Computed values

- freestanding (010)-oriented ZrO2 thin film 8 cation layers thick, cut from the ferroelectric orthorhombic Pca2_1 phase, polar axis c, bare: r²SCAN+rVV10 (remark: not checked against measurements; the k-mesh can miss a band edge) ionization energy averaged over both surfaces 7.38 eV, electron affinity χ (two-surface average) 3.26 eV, calculated electronic band gap (counting any surface states) 4.12 eV
- freestanding (111)-oriented Hf0.5Zr0.5O2 thin film 5 cation layers thick, cut from the ferroelectric orthorhombic Pca2_1 phase, polar axis c, Hf and Zr in alternate planes, with 3 H2O taken up on each face per 45 Å² cell: r²SCAN+rVV10 (remark: not checked against measurements; sensitive to the arrangement of H; the k-mesh can miss a band edge) ionization potential (IP) on the positive-polarization side 5.18 eV, ionisation energy at the polarisation's negative face 6.98 eV, electron affinity of the positive polar surface 1.54 eV, electron affinity of the negative polar surface 3.34 eV, calculated electronic band gap (counting any surface states) 3.64 eV
- unsupported 8-cation-layer HfO2 (111) slab cleaved from the monoclinic P21/c phase, with 4 H2O taken up on each face per 49 Å² cell: r²SCAN+rVV10 (remark: not checked against measurements; sensitive to the arrangement of H; the k-mesh can miss a band edge) ionization energy averaged over both surfaces 6.31 eV, electron affinity χ (two-surface average) 1.69 eV, calculated electronic band gap (counting any surface states) 4.62 eV